{"formula": "cubic yttrium sesquioxide", "case": "Cl replacing O (Cl_O), spin-1/2 center with charge 0 and roughly C1 symmetry", "xc": "DD-PBE0 on HSE06 geometries", "net spin on all the Cl atoms [electrons]": 0.01, "net spin on all the O atoms [electrons]": 0.34, "net spin on all the Y atoms [electrons]": 0.65}
{"formula": "baddeleyite (zirconium(IV) oxide)", "case": "Hf–Cl complex (Hf_Zr–Cl_O), net charge 0, electron spin 1/2, host O site with 3 bonds to Zr averaging 2.09 Å, symmetry close to C1", "xc": "r2SCAN on HSE06 geometries", "net spin on all the Cl atoms [electrons]": 0.01, "net spin on all the Hf atoms [electrons]": 0.00, "net spin on all the O atoms [electrons]": 0.28, "net spin on all the Zr atoms [electrons]": 0.71}